Simulation summary

formula & space group & system & functional & relative energy taking the Pm atomic ordering with 45% unlike-species pairs as zero [meV atom⁻¹] \\
\hline
W4S5Se3 & Pm & Pm order with 35% unlike pairs & GFN1-xTB (tight binding) & 0.569 \\